Computed values

HSE06+D3 run on LiCdI3 (lithium cadmium iodide) (C2/m, no. 12), -0.8% strain applied along the [100] axis finished: lattice parameter a = 14.55 Å, unit-cell edge length b = 4.330 Å, lattice constant c = 12.03 Å, ρ = 4.393 g cm⁻³, mean distance to the closest neighbouring atom = 2.804 Å, minimum first-shell distance around Li = 2.823 Å
GAM run on Ta5Mn4Ni intermetallic (P4/mmm, no. 123), (001) in-plane biaxial strain of +1% finished: volume per atom = 14.5 A^3/atom
PBEsol run on Zn4La4SiGe3 (C2, no. 5) finished: volume per atom = 22.1 A^3/atom
RPA@r²SCAN run on NaLa2TlTe4 (sodium lanthanum thallium telluride) (P2/m, no. 10) finished: enthalpy of formation = -1.40 eV per atom
r2SCAN run on Ba2Au5Sb2P (P-4m2) finished: volume per atom = 25.7 A^3/atom
PET-OMat-S (machine-learned potential) run on NbMo3Co3 intermetallic (P-6m2, no. 187), -0.75% strain applied along the [11-20] axis finished: E_strain = 0.784 meV atom⁻¹, σ_uniaxial (tensile > 0) = -2.443 GPa
PBEsol run on InAuTeSe (P4mm, no. 99) finished: DOS near EF (about ±0.2 eV) = 0.420 states/eV per atom
r2SCAN run on SrBaPBr (R3m, no. 160) finished: enthalpy of formation = -1.88 eV per atom
SCAN run on dimorphite (tetraarsenic trisulfide), (001) in-plane biaxial strain of -0.5% finished: mh* (harmonic average over directions) = 1.885 m_e
r2SCAN run on ZrTa2Si2 (zirconium tantalum silicide) (P4/mbm, no. 127) finished: ρ = 10.25 g cm⁻³, mean distance to the closest neighbouring atom = 2.576 Å, lattice parameter a = 6.879 Å, lattice constant c = 3.488 Å, average nearest-neighbor distance at the 4-coordinate Zr site = 2.721 Å
r2SCAN run on Lu3O (lutetium oxide) (P6_3/mcm, no. 193) finished: calculated energy band gap = 0.00 eV
PBEsol run on Al2PAs (I-42d, no. 122) finished: volume per atom = 21.7 A^3/atom
LDA run on C16H4F6P2S2 (P-1, no. 2) finished: conduction-band effective mass = 3.81 m_e
MACE-MPA-0 (machine-learned potential) run on CoNiCl6 (cobalt nickel chloride) (R-3m, no. 166) (remark: doubtful: it includes the strain energy of another functional's geometry) finished: enthalpy of formation = -0.59 eV per atom
r2SCAN run on AuAg2Te2 (gold silver telluride) (C2/m, no. 12), (010) in-plane biaxial strain of -2.4% finished: DOS near EF (about ±0.2 eV) = 0.242 states/eV per atom
PET-OMat-S (machine-learned potential) run on Sc2Hf2Pd9Pt3 intermetallic (Cm, no. 8) finished: bulk modulus B0 = 171 GPa